crystal; system; functional; remark; isotropic hyperfine coupling a_iso(¹H) [MHz]; weakest principal hyperfine coupling to the hydrogen-1 nucleus [MHz]; ¹H A-tensor principal value (middle by absolute value) [MHz]; largest-magnitude principal value of the ¹H hyperfine tensor [MHz]
amorphous indium gallium oxide with an atomic In:Ga ratio of 3:1; "H atom (neighbours Ga at 1.68 Å (which has 4 O), In at 1.88 Å (4 O); nearest O at 2.43 and 2.44 Å) at an O vacancy with one H 3.4 Å away (charge 0; as H on metal; the missing O was bonded to 2 In and 1 Ga; the metals nearest to the vacant site are In at 2.0 Å, In at 2.1 Å, In at 3.4 Å, In at 3.5 Å and In at 3.7 Å)"; LAK on r²SCAN geometries; "not checked against measurements; a learned potential made the glass; this form is never the stable one in HSE06"; 10.1; 8.8; 9.0; 12.6
a-In–Ga–Zn–O with cation ratio In:Ga:Zn = 1:2:1; "H atom (neighbours Ga at 1.63 Å (which has 3 O), In at 2.29 Å (4 O), In at 2.31 Å (5 O); nearest O at 2.56 and 2.62 Å) at an O vacancy holding one H (charge 0; as H on metal; the missing O was bonded to 2 In and 1 Ga; nearest metals Ga at 2.0 Å, In at 2.1 Å, In at 2.2 Å, In at 3.2 Å and Zn at 3.3 Å)"; DFT-r2SCAN; "not checked against measurements; a learned potential made the glass; it may ionize in a larger cell; this form is never the stable one in HSE06"; 43; 35.3; 35.6; 58.3